Calculated properties

crystal, method, remark, result
MgB2/Si(111) interface, r2SCAN with HSE06 band edges, this method failed its lab check, electron barrier 0.27 eV; hole barrier 0.85 eV
Al0.9Si0.1O0.34N0.8/GaN interface, r2SCAN with hybrid band edges, a learned potential made the glass; this method failed a lab check: barrier for electrons, electron barrier 1.682 eV
ilmenite-type MgTiO3(10−14) with an Ir(001) overlayer, r2SCAN+rVV10 with HSE06 band edges, -, electron barrier 1.66 eV
amorphous Hf0.9Ga0.1O1.42N0.35 on GaP, r2SCAN with hybrid band edges, a learned potential made the glass; this method failed its lab check, electron barrier 0.871 eV; hole barrier 1.639 eV
Sb(0001) on LaInO3(001) (orthorhombic perovskite structure), r2SCAN+rVV10 with HSE06 band edges, -, electron barrier 1.57 eV
Eu/Si(110) interface, r2SCAN with HSE06 band edges, -, electron barrier 0.58 eV; hole barrier 0.54 eV
Au3Zn/GaP(110) interface, r2SCAN with HSE06 band edges, this method failed its lab check, electron barrier 1.56 eV; hole barrier 0.68 eV
Fm-3m ThSe(100) on Pnma NdScO3(101), r2SCAN+rVV10 with HSE06 band edges, this method failed a lab check: a barrier's change between two metals on one substrate; 4f levels left out, electron barrier 1.26 eV; hole barrier 4.86 eV